{"formula": "AuCu3Sn4", "sg": "C2/m, #12", "case": "(001) in-plane biaxial strain of -0.75%", "xc": "PBEsol", "volume [Å³/atom]": 19.2}